Simulation summary

[r²SCAN] orthorhombic argentic fluoride (I2_12_12_1): heat of formation = -1.2 eV atom⁻¹; vs observed: AgF2 (α, Pbca): formation enthalpy = -365 kJ/mol
[r2SCAN+U] orthorhombic nickel aluminum oxide NiAlO2 (C222): maximum atomic magnetic moment μ_max = 1.05 μ_B, magnetization = 0.00 T, energy advantage of parallel spin alignment over the best alternative arrangement = -6 meV per magnetic atom
[r²SCAN] Lu2Co3NiTl2 (Pmm2): heat of formation = -0.2 eV atom⁻¹
[r2SCAN+rVV10] orthorhombic hafnium titanium nitride Hf2TiN4 (Pnma): ρ_calc = 10.30 g/cm3, E_hull (compound itself excluded from the hull) = 42 meV/atom, cohesive energy E_c = 7.20 eV atom⁻¹
[r2SCAN+rVV10] monoclinic SiAs2Se7 (P2/c): atomic volume = 32 A^3/atom
[r²SCAN] monoclinic titanium tungsten oxide TiWO4 (P2_1): ρ_calc = 7.55 g/cm3, E_hull (compound itself excluded from the hull) = 98 meV/atom, cohesive energy E_c = 6.62 eV atom⁻¹, electronic DOS g(E_F) = 0.06 per eV per atom
[r2SCAN+rVV10] cubic Na-Ga-Sn compound NaGaSn (F-43m): ρ_calc = 4.94 g/cm3, E_hull (compound itself excluded from the hull) = 38 meV/atom, cohesive energy E_c = 2.75 eV atom⁻¹, electronic DOS g(E_F) = 0.05 per eV per atom
[r²SCAN] orthorhombic Mo-Mn compound MoMn(100) slab (Cmme): work function Φ = 3.9 eV